Calculated properties

Sn3PO4F3 in #1, nitrogen on the oxygen site (NO) (1-fold site), 1 in 12 by LDA (remark: doubtful: it includes the strain energy of another functional's geometry) -> substitution energy E_sub 3.99 eV
Sc2CuSe in P21/m, Te substituting for Se, 1 in 8 by LDA (remark: doubtful: it includes the strain energy of another functional's geometry) -> substitution energy E_sub 1.50 eV